Simulation summary

At the HSE06//r2SCAN+rVV10 level, the removal of one surface atom as SiH2(g) on initially bare Si(111), with adatoms and rest atoms (2×2), after adsorbing 5.2 H per nm² (1.53 nm² cell) (remark: not checked against measurements; a rebuilt layer, which a real surface needn't reach; an upper bound) shows an E_rem, lowest value among the sites found, any ligands sourced from the surface of 5.12 eV.
At the RPBE//r2SCAN+rVV10 level, the removal of one surface atom as SiF3(g) on Si0.5Ge0.5(100)-(2×1), with one H on each dimer atom, after adsorbing 3.3 HF per nm² (1.23 nm² cell) (remark: not checked against measurements; a rebuilt layer, which a real surface needn't reach; an upper bound; one random arrangement of the alloy) shows an E_rem, lowest value among the sites found, any ligands sourced from the surface of 2.40 eV.
According to HSE06//r2SCAN+rVV10, the removal of one surface atom as HfF4(g) on rearranged F-bearing amorphous HfO2 surface at an adsorbed HF coverage of 5.0 nm⁻² (1.20 nm² cell) (remark: not checked against measurements; a rebuilt layer, which a real surface needn't reach; an upper bound; one patch of a glass that a learned potential made) has an E_rem, lowest value among the sites found, any ligands sourced from the surface of 3.67 eV.
According to RPBE//r2SCAN+rVV10, the removal of one surface atom as Cu(g) on clean Cu(110) surface after uptake of 1.4 N atoms/nm² (0.72 nm² cell) (remark: not checked against measurements; an upper bound) has an E_rem, lowest value among the sites found, any ligands sourced from the surface of 3.37 eV.